(V_N + F) near the interface of GaN(1-100) with overlying SiO2, d_int = 0.5 Å (in GaN, from interface #1)
functional: TASK
remark: one site in one model; shallow levels aren't counted
stable charge with the Fermi level at the VBM of GaN: 2 e
stable charge with the Fermi level at the CBM of GaN: 0.00 e

interstitial H near the interface of Si3N4 on the polar faces of GaN, 4.7 Å into the amorphous Si3N4 from interface 2, the N face, (000-1), of GaN against Si3N4, bonded to 1 N at charge +1, bonded to 1 Si at charge -1
functional: HSE06 hybrid DFT
remark: one site in one model; shallow levels aren't counted
stable charge with the Fermi level at the VBM of GaN: 1 e
stable charge with the Fermi level at the CBM of GaN: -1 e